Computed values

When MnSc2O4 in Fd-3m, cubic is calculated with HSE06, the formation energy is -3.22 eV per atom.
We ran r2SCAN+rVV10 on La3Sb2O in Pnma, orthorhombic and found that its formation energy is -2.06 eV per atom.